Computed values

DFT-HSE06 run on C₉H₁₀AgNO₃ (P2₁), (001) slab, terminated by 2 H over O, from the bulk band edges finished: ionization potential = 5.8 eV
DFT-r2SCAN run on SrZnPF (P4/nmm), (101) surface, ending in Sr over ZnF, from the bulk band edges finished: ionization potential = 2.7 eV
r²SCAN+U run on Ba₃Mo₂O₂(PO₄)₄ (P1̄), (011̄) slab, terminated by O (out of BaO₂P) over O, BaOP (out of BaO₂P) and 2 O, from the bulk band edges finished: ionization potential = 6.5 eV
DFT-r2SCAN run on MnP4 (Cc), (110) surface, ending in P over P, P, P and MnP2, from the bulk band edges finished: ionization potential = 5.2 eV
DFT-HSE06 run on BiRuSbO₆ (P3̄1c), (0001) slab, terminated by a half layer of Bi over 3 O, from the bulk band edges finished: ionization potential = 5.0 eV
DFT-r2SCAN run on low clinoenstatite MgSiO₃, (110) slab, terminated by 2 O over 2 Mg, from the bulk band edges finished: ionization potential = 7.9 eV
DFT-HSE06 run on W₃MoSe₄S₄ (P6̄m2), (0001) slab, terminated by S over W, S, Se and Mo, from the bulk band edges finished: ionization potential = 5.4 eV
DFT-r2SCAN run on CsC2O2 (C2/m), (111) surface, ending in O over C, from the bulk band edges finished: ionization potential = 4.5 eV